{"compound": "MoO2Cl2 adsorbed on the hydroxylated bixbyite Y2O3 (111) surface (3.1 bridging OH nm⁻²)", "system": "coverage 0.52 per nm², reacted: split into MoO2Cl (on O and Y) and Cl (on Y), 1 Mo-Cl bond opened", "method": "RPBE-D3//r2SCAN+rVV10", "remark": "not checked against measurements; other products may be lower", "ΔE_ads, reactive, from the gas phase (exothermic < 0) [eV]": -2.52}